Computed values

When vanadium incorporated on the gallium sublattice in ordered In$_{0.75}$Ga$_{0.25}$N in Cm is calculated with hybrid DFT (HSE06) (remark: further charges may be stable), the (2+/+) thermodynamic transition level above the valence band edge is 0.89 eV and the (2+/+) thermodynamic transition level below the conduction band edge is 0.12 eV.
We ran r²SCAN+rVV10 on the (110) surface of La4Se3S in Cmmm (ending in SeS over 2 La and, on the other side, ending in 2 La over 2 Se) and found that its avg. surface energy γ$_{s}$ is 1.41 J m-2 and its average isotropic surface stress (positive = tensile) is -0.2 N/m.
We ran r²SCAN with HSE06 band edges on carbon incorporated on the oxygen sublattice in 2H delafossite CuInO$_{2}$ and found that its emission linewidth at room temperature for hole capture by the -1 charge state is 0.31 eV.
When tin incorporated on the gallium sublattice complexed with tellurium incorporated on the arsenic sublattice in ZB GaAs is calculated with hybrid DFT (HSE06), the metastable (2+/+) thermodynamic transition level above the valence band edge is 1.32 eV, the metastable (2+/+) thermodynamic transition level below the conduction band edge is 0.03 eV, the metastable (+/0) thermodynamic transition level above the valence band edge is 0.96 eV and the metastable (+/0) thermodynamic transition level below the conduction band edge is 0.39 eV.
We ran r²SCAN+rVV10 on Ge3S2Cl2 in C2/m and found that its layer thickness z$_{max}$ − z$_{min}$ from atomic coordinates is 3.39 Å, its center-to-center distance between adjacent layers in the bulk is 5.67 Å and its min. interlayer contact length is 3.17 Å.
When nitrogen incorporated on the oxygen sublattice complexed with the oxygen vacancy in MgO in Fm$\bar{3}$m is calculated with hybrid DFT (HSE06) (remark: N_O–v_O(+5) may not be converged; N_O(+4) may not be converged), the pairing energy for E$_{F}$ at the VBM (isolated defects minus complex) is -1.23 eV.
When HfBi in Pmmn is calculated with r²SCAN+rVV10, the D(E$_{F}$) with spin-orbit interaction is 0.42 per eV per atom.
We ran r²SCAN with HSE06 band edges on a native calcium interstitial in CaV$_{2}$O$_{6}$ in C2/m (remark: further charges may be stable) and found that its emission linewidth at room temperature for hole capture by the +1 charge state is 0.47 eV.
When F on Se's site in Rb2CuTaSe4 in Fddd is calculated with hybrid DFT (HSE06), the (+/0) thermodynamic transition level above the valence band edge is 1.82 eV, the (+/0) thermodynamic transition level below the conduction band edge is 1.08 eV, the (0/−) thermodynamic transition level above the valence band edge is 2.64 eV and the (0/−) thermodynamic transition level below the conduction band edge is 0.26 eV.
When a Li$_{3}$Ga(BO$_{3}$)$_{2}$(100) slab in P$\bar{1}$ (top layer O, then Li$_{2}$B, O and O) is calculated with DFT (r2SCAN), the height of occupied surface states above the valence-band maximum (VBM) is 0.13 eV and the average surface stress (f$_{xx}$ + f$_{yy}$)/2 (positive in tension) is -0.1 N/m.
We ran r²SCAN+rVV10 with HSE06 band edges on selenium on the tin site in alpha-SnSe in Pnma (at the chemical potential limit most favorable to the defect) (remark: further charges may be stable) and found that its formation energy (charge 0, Fermi level at VBM) is 1.66 eV.
When a substitutionally disordered alloy of PtSeS in P$\bar{3}$m1 is calculated with hybrid DFT (HSE06), the E$_{c}$(k ≈ (0.28, 0.33, 0.05)) − E$_{VBM}$ is 0.86 eV and the E$_{c}$(k ≈ (0.11, 0.17, 0.45)) − E$_{VBM}$ is 0.94 eV.
We ran DFT (r2SCAN) on a V$_{3}$GeC(001) slab in Cmcm (top layer V, then C) and found that its workfunction is 4.1 eV.
We ran r²SCAN+rVV10 on a CaZn$_{2}$Sb$_{2}$(10$\bar{1}$1) slab in P$\bar{3}$m1 (top layer Zn, then Sb) and found that its surface energy per unit area is 0.5 J m-2.
We ran hybrid DFT (HSE06) on a substitutionally disordered alloy of Ga$_{0.1}$Sc$_{0.9}$TaO$_{4}$ in P2/c and found that its computed E$_{g}$ (with SOC) is 5.67 eV.
When carbon incorporated on the nitrogen sublattice complexed with carbon incorporated on the nitrogen sublattice in sinoite (Si$_{2}$N$_{2}$O) is calculated with hybrid DFT (HSE06) (remark: shallow levels aren't counted), the upper limit of the stable charge-state range is 2 e and the lowest stable charge state is -2 e.